DFT results

VNb2C2 in C2/m, (001) facet, 11.0 Å film / hybrid DFT (HSE06) / work function 3.05 eV